Computed values

1. MgGa₂I₈(110) surface in #12: r2SCAN+rVV10 ionization energy 6.62 eV
2. NaSi₂N₃(010) surface in #44: r2SCAN+rVV10 ionization energy 4.62 eV
3. Hf₃CO₄(001) surface in #62: DFT-r2SCAN ionization energy 5.42 eV
4. La₂Au₂Ti₃O₁₀(100) surface in #64: DFT-r2SCAN ionization energy 5.52 eV
5. Na₄Al₃HSi₃O₁₂(110) surface in #218: DFT-r2SCAN ionization energy 4.67 eV
6. Ba₂Si₅N₈(100) surface in #31: DFT-r2SCAN ionization energy 5.03 eV
7. Ba₃In₂O₅Cl₂(001) surface in #139: DFT-r2SCAN ionization energy 5.67 eV
8. In2Cr3O12 in Ia-3d, (100) surface, no spin: DFT-r2SCAN ionization energy 7.53 eV
9. Zn₂OH(OH) in #31, (010)-oriented surface: DFT-r2SCAN ionization energy 6.98 eV
10. copper(I) perrhenate(001) surface in #14: r2SCAN+U+rVV10 ionization energy 5.81 eV
11. Tb2TeS2 in Immm, (011) surface: DFT-r2SCAN (remark: 4f levels left out) ionization energy 5.92 eV
12. BaSi4O9 in C2/m, (100) surface: DFT-r2SCAN ionization energy 5.08 eV
13. YZr₂O₅Cl(100) surface in #14: r2SCAN+rVV10 ionization energy 6.81 eV
14. Mg₂Cd₂TeS₃(010) surface in #31: r2SCAN+rVV10 ionization energy 6.24 eV
15. CuZn2Al3O8 in R-3m, (01-12) surface: DFT-r2SCAN ionization energy 6.11 eV
16. MgHf(BO₃)₂(011̄2) surface in #148: r2SCAN+rVV10 ionization energy 8.10 eV